amorphous InGaZnO4 (cooled at 270 K/ps), Zn atom (bonded to 5 O; 2.80 Å from the defect) at interstitial H (charge +1; as a hydroxyl; nearest metals Ga at 2.5 Å, Ga at 2.6 Å, Ga at 2.7 Å, In at 2.8 Å and Zn at 2.8 Å) by HSE06 on r2SCAN geometries (remark: such values missed their lab check; a learned potential made the glass) => quadrupole coupling C_Q of ⁶⁷Zn 18.0 MHz